{"formula": "orthorhombic In₂AlAsSb₂", "sg": "No. 22", "case": "+1.5% biaxial strain in the (001) plane", "xc": "DFT-PBEsol", "average volume per atom [Å^3/atom]": 24}